Simulation summary

[transition-state theory on rev-vdW-DF2//r2SCAN+rVV10] a-Si3N4 surface bearing 4.3 NH2 groups and 4.3 NH groups per nm², reaction Ru(tmm)(CO)3 → Ru(tmm)(CO)2* + CO (Ru(tmm)(CO)3 = tricarbonyl(trimethylenemethane)ruthenium) at a full inhibitor layer of 2,2,6,6-tetramethyl-3,5-heptanedione (enol) (bound by Hthd + NH2* → C11H19O2* + NH3; 1.7 per nm²), less one molecule per cell,, 1.16 nm² supercell, gas pressure 10 Pa (remark: not checked against measurements; its edge-sharing tetrahedra may be unusually reactive; one patch of a glass that a learned potential made; the reference layer relaxed to a lower form; the slab has a lower form; with estimated vibrations): log10 of the net rate per site in s⁻¹, ignoring competing reactions (150 °C) = -15.8, log10 of the net rate per site in s⁻¹, ignoring competing reactions (250 °C) = -12.8, log10 of the net rate per site in s⁻¹, ignoring competing reactions (350 °C) = -10.8
[transition-state theory on r2SCAN+rVV10] amorphous SiO2 with 4.1 OH per nm², reaction O-H* + RuO4 → O-RuO3(OH)* at a full inhibitor layer of CF3COOH (bound by CF3COOH + OH* → C2O2F3* + H2O; 3.4 per nm²), 1.45 nm² cell, gas at 10 Pa (remark: not checked against measurements; one patch of a glass that a learned potential made; the product can fall back, so it assumes a further step that takes 1 s; the slab has a lower form; with estimated vibrations): log10 of the net rate per site in s⁻¹, ignoring competing reactions (150 °C) = -27.9, log10 of the net rate per site in s⁻¹, ignoring competing reactions (250 °C) = -24.9, log10 of the net rate per site in s⁻¹, ignoring competing reactions (350 °C) = -22.8